When [Ce(C6H4O2)2(OH)(H2O)]2− in water (roughly trigonal prismatic, doublet, ligand bound by 4 phenolic O; ligand, in any protonation state: catecholate) is calculated with B3LYP-D4/C-PCM with no outer waters, the bond distance d(O–H) for the H with the most positive atomic charge is 0.969 Å, the zero-point vibrational energy (ZPVE) is 535.6 kJ mol⁻¹ and the CN(Ce) is 6.
When the [Hf(C6H4NO2)(OH)3(H2O)2] species in an aqueous medium (capped octahedral, singlet, ligand bound by 1 carboxyl O and 1 ring N; ligand, in any protonation state: picolinate) is calculated with B3LYP-D4/C-PCM with no outer waters, the bond distance d(O–H) for the H with the most positive atomic charge is 0.971 Å, the zero-point vibrational energy (ZPVE) is 472.3 kJ mol⁻¹ and the CN(Hf) is 7.
When WO2(C2H2O3)(OH)⁻ (aq) (distorted square pyramidal, singlet, ligand bound by 1 alcohol O and 1 carboxyl O; ligand, in any protonation state: glycolate) is calculated with B3LYP-D4/C-PCM with no outer waters, the bond distance d(O–H) for the H with the most positive atomic charge is 0.970 Å, the zero-point vibrational energy (ZPVE) is 168.2 kJ mol⁻¹ and the CN(W) is 5.
We ran B3LYP-D4/C-PCM with no outer waters on aqueous [Zn(C6H15NO3)(H2O)2]²⁺ (distorted octahedral, singlet, ligand bound by 3 alcohol OH and 1 amine N, protonated at coordinated alcohol O ×3; ligand, in any protonation state: triethanolamine) and found that its bond distance d(O–H) for the H with the most positive atomic charge is 0.972 Å, its zero-point vibrational energy (ZPVE) is 720.4 kJ mol⁻¹ and its CN(Zn) is 6.
When Ce(C6H5O7)(OH)(H2O)4⁻ (aq) (distorted dodecahedral, doublet, ligand bound by 1 alcohol OH and 2 carboxyl O, protonated at coordinated alcohol O; ligand, in any protonation state: citrate) is calculated with B3LYP-D4/C-PCM with no outer waters, the bond distance d(O–H) for the H with the most positive atomic charge is 0.970 Å, the zero-point vibrational energy (ZPVE) is 586.0 kJ mol⁻¹ and the CN(Ce) is 8.
We ran B3LYP-D4/C-PCM with no outer waters on the [Ce(H2PO4)2(H2O)7]2+ cation in aqueous media (tricapped trigonal prismatic, singlet, ligand bound by 2 phosphoryl O, protonated at phosphoryl O ×4; ligand, in any protonation state: phosphate) and found that its bond distance d(O–H) for the H with the most positive atomic charge is 0.973 Å, its zero-point vibrational energy (ZPVE) is 653.3 kJ mol⁻¹ and its CN(Ce) is 9.
When Ta(C3H4O3)(OH)4⁻ (aq) (distorted octahedral, singlet, ligand bound by 1 alcohol O and 1 carboxyl O; ligand, in any protonation state: L-lactate) is calculated with B3LYP-D4/C-PCM with no outer waters, the bond distance d(O–H) for the H with the most positive atomic charge is 0.967 Å, the zero-point vibrational energy (ZPVE) is 323.6 kJ mol⁻¹ and the CN(Ta) is 6.
When aqueous [GeCl(OH)2]⁻ (trigonal pyramidal, singlet) is calculated with B3LYP-D4/C-PCM with no outer waters, the bond distance d(O–H) for the H with the most positive atomic charge is 0.970 Å, the zero-point vibrational energy (ZPVE) is 68.4 kJ mol⁻¹ and the CN(Ge) is 3.
We ran B3LYP-D4/C-PCM with no outer waters on the [Mn(H2PO4)(H2O)5]2+ cation in aqueous media (octahedral, quintet, ligand bound by 1 phosphoryl O, protonated at phosphoryl O ×2; ligand, in any protonation state: phosphate) and found that its bond distance d(O–H) for the H with the most positive atomic charge is 0.975 Å, its zero-point vibrational energy (ZPVE) is 429.3 kJ mol⁻¹ and its CN(Mn) is 6.